DFT results

With HSE06, we obtain for a boron interstitial defect (Bᵢ) in 4H-SiC (4H polytype, charge +2, spin 1/2, about C3v symmetry, nucleus: Si with 4 C at 1.87 to 2.02 Å, 3.67 Å from the atom with the most spin, mean of 3 alike) (remark: the isotropic part lacks core polarization) an isotropic ²⁹Si hyperfine parameter A_iso of -22.1 MHz and a silicon-29 dipolar hyperfine coupling constant (A∥ − A_iso)/2 of -2.46 MHz.
Calculations on a niobium interstitial defect (Nbᵢ) in Si (charge +1, spin 1, about C3v symmetry, nucleus: Si with 4 Si at 2.33 to 2.36 Å, 4.82 Å from the atom with the most spin, mean of 3 alike) with DD-PBE0 on HSE06 geometries (remark: sensitive to the k-mesh; the isotropic part lacks core polarization) yield an isotropic ²⁹Si hyperfine parameter A_iso of -13.7 MHz and a silicon-29 dipolar hyperfine coupling constant (A∥ − A_iso)/2 of -1.89 MHz.